transition state in the aqueous oxidation of the Si-Si bond of Si(SiH3)(OH)2-SiH3 (a cluster model of silicon) by H2SO5, 3 further explicit waters, etchant at 1 mol/L, its parts already together, one-step oxidation; at this point: 2 Si-O bonds form, Si-Si breaks, O-O breaks and 2 H transfers | ωB97M-V/SMD//B3LYP-D4 | Si-Si Wiberg bond order (bond to the leaving group): 0.82 | intrinsic atomic orbital charge on the central Si: 1.17 e | intrinsic atomic orbital charge on the leaving Si: 0.29 e | Si-O Wiberg bond order (forming bond): 0.37
second intermediate in the aqueous oxidation of the Si-Si bond of Si(OH)3-SiH2PH2 (a cluster model of phosphorus-doped silicon) by H2O2, 3 further explicit waters, etchant at 1 mol/L, multistep oxidation; at this point: adduct | ωB97M-V/SMD//B3LYP-D4 | Si-Si Wiberg bond order (bond to the leaving group): 0.86 | intrinsic atomic orbital charge on the central Si: 1.49 e | intrinsic atomic orbital charge on the leaving Si: 0.30 e
the second intermediate in the aqueous oxidation of the Si-Si bond of Si(OH)3-SiH2PH2 (a cluster model of phosphorus-doped silicon) by peracetic acid, 3 further explicit waters, etchant at 1 mol/L, multistep oxidation; at this point: adduct | ωB97M-V/SMD//B3LYP-D4 | Si-Si Wiberg bond order (bond to the leaving group): 0.84 | intrinsic atomic orbital charge on the central Si: 1.52 e | intrinsic atomic orbital charge on the leaving Si: 0.28 e
intermediate in aqueous HO₂⁻ oxidation of the Si-Si bond in the Si(SiH₃)(OH)₂-SiH₃ silicon cluster model, 4 further explicit waters, etchant at 1 mol/L, multistep oxidation; at this point: adduct | ωB97M-V/SMD//B3LYP-D4 | Si-Si Wiberg bond order (bond to the leaving group): 0.76 | intrinsic atomic orbital charge on the central Si: 1.18 e | intrinsic atomic orbital charge on the leaving Si: 0.23 e
the second intermediate in the aqueous cleavage of the Si-Si bond of SiF3-Si(GeH3)3 (a cluster model of SiGe) by OH⁻, 3 further explicit waters, etchant at 1 mol/L, associative path; at this point: adduct | ωB97M-V/SMD//B3LYP-D4 | Si-Si Wiberg bond order (bond to the leaving group): 0.74 | intrinsic atomic orbital charge on the central Si: 1.71 e | intrinsic atomic orbital charge on the leaving Si: -0.14 e
first intermediate in the aqueous cleavage of the Si-Si bond of Si(OH)₃-SiH₂F (a cluster model of silicon) by HF₂⁻, 3 further explicit waters, etchant at 1 mol/L, associative path; at this point: adduct | ωB97M-V/SMD//B3LYP-D4 | Si-Si Wiberg bond order (bond to the leaving group): 0.84 | intrinsic atomic orbital charge on the central Si: 1.55 e | intrinsic atomic orbital charge on the leaving Si: 0.76 e | Si-F Wiberg bond order (new bond): 0.40
third transition state in the aqueous oxidation of the Si-Si bond of Si(OH)3-SiH2CH3 (a cluster model of carbon-doped silicon) by peracetic acid, 3 further explicit waters, etchant at 1 mol/L, multistep oxidation; at this point: Si-O forms, Si-Si breaks, O-O breaks and H transfer | ωB97M-V/SMD//B3LYP-D4 | Si-Si Wiberg bond order (bond to the leaving group): 0.70 | intrinsic atomic orbital charge on the central Si: 1.57 e | intrinsic atomic orbital charge on the leaving Si: 0.58 e
the second transition state in the aqueous cleavage of the Si-Si bond of SiF3-SiH2BH3⁻ (a cluster model of boron-doped silicon) by OH⁻, 3 further explicit waters, etchant at 1 mol/L, associative path; at this point: Si-Si breaks and H transfer | ωB97M-V/SMD//B3LYP-D4 (remark: continuum solvation is poor at so high a charge) | Si-Si Wiberg bond order (bond to the leaving group): 0.19 | intrinsic atomic orbital charge on the central Si: 2.03 e | intrinsic atomic orbital charge on the leaving Si: -0.18 e
intermediate in the aqueous oxidation of the Si-Si bond of Si(OH)F-Si on an edge of a ten-atom cage cut from silicon and capped with H, as on a (100) face (a cluster model of silicon) by H2SO5, 3 further explicit waters, etchant at 1 mol/L, its parts already together, multistep oxidation; at this point: adduct | ωB97M-V/SMD//B3LYP-D4 | Si-Si Wiberg bond order (bond to the leaving group): 0.84 | intrinsic atomic orbital charge on the central Si: 1.19 e | intrinsic atomic orbital charge on the leaving Si: -0.02 e
the intermediate in the aqueous oxidation of the Si-Si bond of SiH(SiH3)2-SiH3 (a cluster model of silicon) by H2O2, 1 further explicit water, etchant at 1 mol/L, multistep oxidation; at this point: with the bond whole | ωB97M-V/SMD//B3LYP-D4 | Si-Si Wiberg bond order (bond to the leaving group): 0.95 | intrinsic atomic orbital charge on the central Si: -0.02 e | intrinsic atomic orbital charge on the leaving Si: 0.53 e
aqueous Si(OH)3-Si(OH)3, reactant, before attack at the bond written as a dash | ωB97M-V/SMD//B3LYP-D4 | Si-Si Wiberg bond order (bond to the leaving group): 0.81 | intrinsic atomic orbital charge on the central Si: 1.48 e | intrinsic atomic orbital charge on the leaving Si: 1.48 e | HOMO energy: -10.017 eV | LUMO energy (may be a diffuse state): 0.655 eV
first transition state in the aqueous cleavage of the Si-Si bond of SiH3-SiH3 (a cluster model of silicon) by HF2⁻, 2 further explicit waters, etchant at 1 mol/L, associative path; at this point: Si-F forms | ωB97M-V/SMD//B3LYP-D4 | Si-Si Wiberg bond order (bond to the leaving group): 0.99 | intrinsic atomic orbital charge on the central Si: 0.50 e | intrinsic atomic orbital charge on the leaving Si: 0.35 e | Si-F Wiberg bond order (forming bond): 0.20
first transition state in the aqueous cleavage of the Si-Si bond of SiH(OSiH3)(SiH3)-SiH3 (a cluster model of silicon's native oxide) by HF2⁻ with NH4⁺, 3 further explicit waters, etchant at 1 mol/L, its parts already together, associative path; at this point: Si-F forms and 2 H transfers | ωB97M-V/SMD//B3LYP-D4 | Si-Si Wiberg bond order (bond to the leaving group): 0.96 | intrinsic atomic orbital charge on the central Si: 0.66 e | intrinsic atomic orbital charge on the leaving Si: 0.38 e | Si-F Wiberg bond order (forming bond): 0.09
second transition state in the aqueous cleavage of the Si-Si bond of SiF3-Si(SiH3)2GeH3 (a cluster model of SiGe) by HF, 3 further explicit waters, etchant at 1 mol/L, associative path; at this point: Si-O forms | ωB97M-V/SMD//B3LYP-D4 | Si-Si Wiberg bond order (bond to the leaving group): 0.84 | intrinsic atomic orbital charge on the central Si: 1.72 e | intrinsic atomic orbital charge on the leaving Si: -0.22 e | Si-O Wiberg bond order (forming bond): 0.09
intermediate in the aqueous cleavage of the Si-Si bond of SiH3-SiH3 (a cluster model of silicon) by F⁻, no further explicit waters, etchant at 1 mol/L, associative path; at this point: adduct | ωB97M-V/SMD//B3LYP-D4 | Si-Si Wiberg bond order (bond to the leaving group): 0.82 | intrinsic atomic orbital charge on the central Si: 0.71 e | intrinsic atomic orbital charge on the leaving Si: 0.17 e | Si-F Wiberg bond order (new bond): 0.34
the first transition state in the aqueous cleavage of the Si-Si bond of Si(OH)3-Si(SiH3)3 (a cluster model of silicon) by OH⁻, 3 further explicit waters, etchant at 1 mol/L, associative path; at this point: Si-O forms and H transfer | ωB97M-V/SMD//B3LYP-D4 | Si-Si Wiberg bond order (bond to the leaving group): 0.84 | intrinsic atomic orbital charge on the central Si: 1.56 e | intrinsic atomic orbital charge on the leaving Si: -0.27 e | Si-O Wiberg bond order (forming bond): 0.22